DFT results

We ran GGA-PBEsol on tetragonal AlGaAs2 in P-4m2, No. 115 (+1.6% biaxial strain in the (001) plane, other dimensions held) and found that its minimum optical phonon frequency ω_min at the Γ point (imaginary modes negative) is 58.56 cm-1.
When ScNbInC in P-6m2 is calculated with PET-OMat-S (machine-learned potential), the minimum optical phonon frequency ω_min at the Γ point (imaginary modes negative) is 56.31 cm-1.
We ran MACE-MPA-0 (machine-learned potential) on trigonal MgCdNF in P3m1, No. 156 and found that its minimum optical phonon frequency ω_min at the Γ point (imaginary modes negative) is 66.26 cm-1.
When tetragonal lead metastannate in P4mm, No. 99 is calculated with GGA-PBE, the minimum optical phonon frequency ω_min at the Γ point (imaginary modes negative) is -62.99 cm-1.
When hexagonal MoWS4 in P-6m2, No. 187 (-0.5% biaxial strain in the (0001) plane) is calculated with PET-OMat-S+D3(BJ) (machine-learned potential), the minimum optical phonon frequency ω_min at the Γ point (imaginary modes negative) is 25.52 cm-1.
When tetragonal TaZrCu in I4mm, No. 107 is calculated with GGA-PBEsol, the minimum optical phonon frequency ω_min at the Γ point (imaginary modes negative) is 107.6 cm-1.
We ran GFN1-xTB (tight binding) on trigonal Ge7Sn in P3m1, No. 156 and found that its minimum optical phonon frequency ω_min at the Γ point (imaginary modes negative) is 32.08 cm-1.
When TiW in Pm-3m (+2.4% uniaxial strain along [111], other dimensions held) is calculated with SevenNet-0 (machine-learned potential), the minimum optical phonon frequency ω_min at the Γ point (imaginary modes negative) is 147.9 cm-1.
We ran LDA+U on tetragonal MgZnO2 in P4/mmm, No. 123 and found that its minimum optical phonon frequency ω_min at the Γ point (imaginary modes negative) is 191.6 cm-1.
When SrMgSe2 in R-3m (+1.5% biaxial strain in the (0001) plane) is calculated with PET-OMat-S+D3(BJ) (machine-learned potential), the minimum optical phonon frequency ω_min at the Γ point (imaginary modes negative) is 120.0 cm-1.
We ran PET-MAD-S 1.6 (machine-learned potential) on delta′-niobium nitride in P63/mmc, No. 194 (+2.4% uniaxial strain along [0001], other dimensions held) and found that its minimum optical phonon frequency ω_min at the Γ point (imaginary modes negative) is 174.6 cm-1.
We ran EAM (force field) on cubic FeCo3 in Pm-3m, No. 221 and found that its minimum optical phonon frequency ω_min at the Γ point (imaginary modes negative) is 201.6 cm-1.
We ran GGA-PBEsol on tetragonal RbAgO in P4/nmm, No. 129 and found that its minimum optical phonon frequency ω_min at the Γ point (imaginary modes negative) is -67.55 cm-1.
When trigonal Mg3SeTe2 in P3m1, No. 156 is calculated with PBE+D3(BJ), the minimum optical phonon frequency ω_min at the Γ point (imaginary modes negative) is 31.03 cm-1.
We ran GGA-PBEsol on trigonal BaGa2H2 in P-3m1, No. 164 (-3% uniaxial strain along [0001]) and found that its minimum optical phonon frequency ω_min at the Γ point (imaginary modes negative) is 108.0 cm-1.
When NaBeSb in P63/mmc (-1.6% biaxial strain in the (0001) plane) is calculated with SevenNet-0+D3(BJ) (machine-learned potential), the minimum optical phonon frequency ω_min at the Γ point (imaginary modes negative) is 38.52 cm-1.
When naquite (iron monosilicide) (+1.6% uniaxial strain along [111]) is calculated with r²SCAN, the minimum optical phonon frequency ω_min at the Γ point (imaginary modes negative) is 228.9 cm-1.
We ran GFN1-xTB (tight binding) on gallium nitride (+1.2% uniaxial strain along [1-100]) and found that its minimum optical phonon frequency ω_min at the Γ point (imaginary modes negative) is 96.79 cm-1.
When tetragonal Ba2ZrPbO6 in P4/mmm, No. 123 is calculated with SevenNet-l3i5 (machine-learned potential), the minimum optical phonon frequency ω_min at the Γ point (imaginary modes negative) is 64.40 cm-1.
We ran MACE-MPA-0 (machine-learned potential) on tetragonal SrPbTi2O6 in I4mm, No. 107 and found that its minimum optical phonon frequency ω_min at the Γ point (imaginary modes negative) is 39.27 cm-1.
We ran GGA-PBE on a 2D slab of WSSe and found that its minimum optical phonon frequency ω_min at the Γ point (imaginary modes negative) is 198.0 cm-1.
We ran GGA-PBEsol on monoclinic copper diphosphide in P21/c, No. 14 and found that its minimum optical phonon frequency ω_min at the Γ point (imaginary modes negative) is 92.29 cm-1.
When orthorhombic ZrTiSiGe in Pmm2, No. 25 is calculated with PET-MAD-S 1.6 (machine-learned potential), the minimum optical phonon frequency ω_min at the Γ point (imaginary modes negative) is 64.64 cm-1.
When FeNiS2 in Fd-3m is calculated with PET-OMat-S (machine-learned potential), the minimum optical phonon frequency ω_min at the Γ point (imaginary modes negative) is -99.68 cm-1.